We ran PET-MAD-S 1.6 (machine-learned potential) on Hf$_8$Rh$_2$AgAu intermetallic (No. 139) (-1% equibiaxial strain in (110)) (remark: without LO-TO splitting) and found that its highest-frequency Γ mode without LO–TO splitting is 167 cm⁻¹.
We ran r2SCAN on TiPtRhZn (I-4m2) (remark: doubtful: two programs disagree under PBEsol) and found that its product of resistivity and electron mean free path in the ab plane is 45.85 10⁻¹⁶ Ω m².